Computed values

[r2SCAN meta-GGA] BaEuInNbO6 [F-43m]: heat of formation = -2.85 eV/atom
[r2SCAN meta-GGA] ZrV2Mn3 [P4/mmm]: ε1 at 633 nm = 5.5, absorptive part ε2 of the complex permittivity for 633 nm light = 20
[r2SCAN+rVV10 shifted to the HSE06 gap] C10H13Cl2NO4 [P-1]: calculated energy difference ΔE (absorption onset minus band gap) = 0.06 eV, photon energy hν at the 10 per micron onset of direct absorption = 3.32 eV, coefficient of direct absorption for 589 nm light = 0.00 per μm, ideal solar conversion efficiency of a 0.5 micron thick PV cell without phonon-assisted absorption = 11.5 %
[r2SCAN meta-GGA] CuSbTeO₆ [P-31c]: μ_0M_s = 0.010 T, spin polarisation at the Fermi level = -89 %